r²SCAN run on amorphous Nb2O5, Zr on Nb's site, mean over sites (remark: the same calculation in HSE06 failed its lab check; a learned potential made the glass) finished: transition level above valence band (0/-1) = 0.47 eV, transition level above valence band (-1/-2) = 3.15 eV
HSE run on amorphous O0.6Si0.2Ca0.1Mg0.1, Ti substituting for Mg, mean over sites (remark: this method failed its lab check; a learned potential made the glass; HSE06 spreads holes too much in silica) finished: transition level above valence band (+2/+1) = 2.57 eV, transition level below conduction band (+2/+1) = 3.16 eV, transition level above valence band (+1/0) = 4.40 eV, transition level below conduction band (+1/0) = 1.33 eV, transition level above valence band (0/-1) = 5.23 eV, transition level below conduction band (0/-1) = 0.51 eV
HSE run on amorphous O0.6667Te0.3333, Ni substituting for Te, mean over sites (remark: this method failed its lab check; a learned potential made the glass) finished: transition level above valence band (-1/-2) = 0.75 eV, transition level below conduction band (-1/-2) = 3.17 eV
HSE run on amorphous O0.6667Zr0.3333, Al substituting for Zr, mean over sites (remark: this method failed its lab check; a learned potential made the glass) finished: transition level above valence band (0/-1) = 1.09 eV, transition level below conduction band (0/-1) = 4.12 eV